| Crystal | Symmetry | Functional | Energy offset between the first and second valence bands [eV] |
|---|---|---|---|
| Pb2O3 | R-3c | r2SCAN | 0.00 |
| potassium barium bromide K₂Ba₃Br₈ | Cmmm | r2SCAN+rVV10 | 0.03 |
| Tl₂HfB₂O₆ | R-3m | r2SCAN+rVV10 | 0.30 |
| C₄H₈ErNO₈ | P2₁ | r2SCAN+rVV10 | 0.00 |
| potassium technetium fluoride KTcF₈ | P4/nmm | r2SCAN | 0.00 |
| C₁₂H₁₂Cl₄N₂Pd | P-1 | r2SCAN+rVV10 | 0.04 |
| yttrium molybdenum oxide Y₆MoO₁₂ | R-3 | r2SCAN | 0.00 |
| calcium indium antimonide Ca₃In₂Sb₄ | Pnnm | r2SCAN+rVV10 | 0.05 |
| C₁₁H₂₁NO₄ | P2₁ | r2SCAN+rVV10 | 0.00 |
| radium strontium selenide RaSr₄Se₅ | C2/m | r2SCAN+rVV10 | 0.00 |
| barium yttrium molybdenum oxide Ba₃Y₂MoO₉ | Immm | r2SCAN | 0.34 |
| rubidium sodium copper phosphide Rb₃Na₂CuP₂ | P6₃/mmc | r2SCAN+rVV10 | 0.00 |
| Sc₂Se₃O₁₀ | P2₁/c | r2SCAN | 0.00 |
| ZnMgNI | Pnma | r2SCAN | 0.00 |
| K2TiTeO6 | R3 | r2SCAN | 0.05 |
| strontium calcium tin bromide SrCaSn₂Br₈ | P2/m | r2SCAN+rVV10 | 0.02 |